Simulation summary

We ran GLLB-SC on Be$_3$CdF$_8$ in #12 and found that its calculated electronic band gap is 9.33 eV.

When a 2D sheet of copper aluminium ditelluride (CuAlTe$_2$) is calculated with optB88-vdW, the electron effective mass is 0.20 mₑ.

When ordered AlAs$_{0.5}$Sb$_{0.5}$ in #160 (-1.5% uniaxial strain along [0001]) is calculated with MACE-MPA-0 (machine-learned potential) (remark: without LO-TO splitting), the maximum zone-center phonon frequency (no LO-TO splitting) is 337 cm-1.

We ran DFT-LDA on Mo in Im-3m and found that its density of states within about 0.2 eV of the Fermi energy is 0.591 states/eV per atom and its mean Fermi velocity ⟨v$_F$⟩ is 8.263 10⁵ m/s.

We ran PET-OMat-S (machine-learned potential) on Ge$_2$Si in #225 and found that its lowest ω$_{opt}$(Γ) (< 0 if imaginary) is 146.3 cm-1.

We ran HSE06@PBE on Cd2HgZnS4 in P3m1 (-1.6% biaxial strain in the (0001) plane) and found that its calculated electronic band gap is 1.55 eV.

When Ca$_2$PF in #166 is calculated with DFT (PBE), the calculated E$_g$ (direct) is 1.179 eV.

We ran DFT (PBE) on AgCuGeO$_3$ in #25 (remark: doubtful) and found that its density of states within about 0.4 eV of the Fermi energy is 0.243 states/eV per atom and its spin polarisation in the vicinity of the Fermi level is -18.55 %.

We ran DFT (PBEsol) on ordered Sn$_{0.25}$Si$_{0.25}$Ge$_{0.5}$ in #3 and found that its density of states within about 0.2 eV of the Fermi energy is 0.398 states/eV per atom and its mean Fermi velocity ⟨v$_F$⟩ is 10.52 10⁵ m/s.

We ran SevenNet-l3i5 (machine-learned potential) on ordered Mg$_{0.5}$Zn$_{0.5}$Te in #156 and found that its volume per atom is 32.1 A^3/atom.

We ran PET-MAD-S 1.6 (machine-learned potential) on Hg2ZnS2Se in Cm and found that its polycrystalline shear modulus in the Voigt-Reuss-Hill approximation is 18.63 GPa, its VRH Young's modulus is 50.39 GPa, its isotropic Poisson ratio (VRH) is 0.352, its aggregate compressional wave velocity V$_P$ is 3.463 km s⁻¹, its transverse acoustic velocity v$_T$ in polycrystalline form is 1.654 km s⁻¹ and its Debye temperature Θ$_D$ from the average sound velocity is 190.0 K.

We ran DFT (PBEsol) on Ca2TiVO6 in P4/mmm (at 4.5 GPa) and found that its volume strain ε$_V$ is -2.183 %.